Calculated properties

EAM (force field) gives CoNiCu6 (P4/mmm) (remark: without LO-TO splitting) a highest phonon wavenumber at q = 0 (without LO–TO splitting) of 289 cm-1.